Calculated properties

Crystal; Space group; System; Functional; Remark; Result
Al₃Sc; Pm3̄m; In diffusion via vacancies, on the Al sublattice, in a pair with one Al vacancy; RPBE on r²SCAN geometries; "not checked against measurements; activation energies built on it missed their lab check"; "migration energy for three-dimensional diffusion 0.99 eV; highest transition-state energy among the impurity hops, referenced to the ground-state impurity–vacancy complex 0.72 eV"
InGaZnO₄; P2/m; Li_Zn-V_O associate, Ga and Zn ordered in rows, charge 0, spin 1/2, on the O site with 3 In and 1 Zn at a mean 2.12 Å, about Cs symmetry, nucleus: In with 5 O at 2.13 to 2.19 Å, with the most spin; PBEsol on HSE06 geometries; "this charge is never the stable one; the isotropic part lacks core polarization"; "isotropic part of the ¹¹⁵In hyperfine interaction 1198 MHz; ¹¹⁵In dipolar hyperfine coupling T (A∥ = A_iso + 2T) 26.0 MHz"
the aqueous cleavage of the Si-N bond of Si(OSiH3)2(NH2)-NHSiH3 (a cluster model of silicon oxynitride) by water (helped by H3PO4); -; 3 further explicit waters, etchant at 1 mol/L, associative path; r²SCAN-D4/SMD//B3LYP-D4; this method missed its lab check; Gibbs free energy of the product complex relative to the separated reactants at 25 °C -35.8 kJ mol⁻¹
one Pt atom on suspended single-layer 1H-MoS₂ with a vacancy cluster of one Mo plus three nearest-neighbour S atoms, cut from the top face; -; -; rev-vdW-DF2 on r²SCAN+rVV10 geometries; the same calculation in r2SCAN+rVV10 missed its lab check; "binding energy at the most stable site, relative to the free atom (positive = bound) 6.68 eV; energy at the penetration transition state, referenced to the free atom -4.98 eV; ΔE_min (ref. adatom on pristine sheet) -3.59 eV; energy at the top of the pass-through path measured from the adatom state on the pristine monolayer -1.90 eV"
a free-standing (001) film of 4 cation layers cut from α-PbO2-type (Pbcn) TiO2; -; indexed on a 4.5 × 5.5 × 4.9 Å cell, bare; LDA on r²SCAN+rVV10 geometries; not checked against measurements; "surface energy per unit area (mean of both faces) 1.4 J/m2; magnitude of the vacuum-level step across the film 0.00 eV"
aqueous Si-O scission with OH⁻ as the etching species (SiF₃-OSi(OH)₃ cluster for SiO₂); -; associative pathway, 3 additional explicit waters, etchant concentration 1 mol/L; r²SCAN-D4/SMD//B3LYP-D4; this method missed its lab check; "activation free energy at 25 °C (largest rise from the reactants or any earlier minimum) 58.2 kJ mol⁻¹; lg(k/s⁻¹) per bond from Eyring theory at 25 °C and c(etchant) = 1 mol/L 2.6"
gaseous ZrCl3(Me-amd); -; name: trichloro(N,N'-dimethylacetamidinato)zirconium; binary-encounter-Bethe (BEB) theory on Hartree-Fock orbitals with an ωB97M-V threshold; "not checked against measurements; Hartree-Fock's electronic state may differ from DFT's"; "total electron impact ionisation cross-section at 10 eV 0.201 Å²; total electron impact ionisation cross-section at 12 eV 0.549 Å²; total electron impact ionisation cross-section at 15 eV 3.03 Å²; total electron impact ionisation cross-section at 20 eV 8.72 Å²; total electron impact ionisation cross-section at 30 eV 17.1 Å²; total electron impact ionisation cross-section at 50 eV 24.2 Å²"
Ti₅Si₃; P6₃/mcm; W_Si; RPBE on r²SCAN geometries; not checked against measurements; solution energy of W relative to bulk W and bulk Si 3.23 eV